First-principles data

monoclinic Li2In2S3Se (C2, No. 5) by PET-OMat-S+D3(BJ) (machine-learned potential) → formation energy per atom -1.0 eV atom⁻¹
rhombohedral Hf3PtS7Te (R3m, No. 160) by r2SCAN+rVV10 → harmonic average of the effective mass of holes over crystal directions 0.997 m0
La3Y3In2GaGe3 (C2) by MACE-MPA-0 (machine-learned potential) → bulk modulus 57 GPa
tetragonal AuInSb2 (P4mm, No. 99) by MACE-MPA-0 (machine-learned potential) (remark: doubtful: it relaxed to a cell whose proportions differ from the given one's by over 8%) → formation energy per atom 0.1 eV atom⁻¹
monoclinic ordered K2S0.5Se0.5 (C2/m, No. 12) by r2SCAN+rVV10 (remark: without LO-TO splitting) → ω_max(Γ) 205 cm^-1
WNi2Al (P63/mmc) by GGA-PBEsol → second-order elastic constant C33 448.6 GPa, second-order elastic constant C44 94.74 GPa, ν (Hill average) 0.302, aggregate compressional wave velocity V_P 5.850 km/s, shear sound speed (polycrystalline) 3.115 km/s, Debye temperature derived from elastic moduli 444.1 K
BaCuO2 (Cmcm) by r2SCAN+rVV10 → formation energy per atom -1.9 eV atom⁻¹
Sr2AgSb (R-3m) by LDA → volume 29 Å^3/atom